Simulation summary

PET-OMat-S (machine-learned potential) predicts that NiAl4Ge (space group P4/mmm) has a ΔH_f of -0.24 eV/atom.
DFT-PBEsol predicts that Zn6SeTe3S2 (space group C2) has a ΔH_f of -0.30 eV/atom.
hybrid DFT (HSE06) predicts that TaNbPd10 (space group C2/m) has a ΔH_f of -0.50 eV/atom.
PET-MAD-S 1.6 (machine-learned potential) gives HfV3C2N2 (space group Pmmm) a ΔH_f of -0.99 eV/atom.
MACE-MPA-0 (machine-learned potential) predicts that AlLaPt (space group P4/nmm) has a ΔH_f of -1.04 eV/atom.
PET-MAD-S 1.6 (machine-learned potential) predicts that Hf2ZrCN2 (space group P3m1) has a ΔH_f of -1.72 eV/atom.
SevenNet-0 (machine-learned potential) predicts that BaZn2GeSi (space group I4mm) has a ΔH_f of -0.36 eV/atom.
hybrid DFT (HSE06) gives HfC2 (space group P6/mmm) a ΔH_f of 0.90 eV/atom.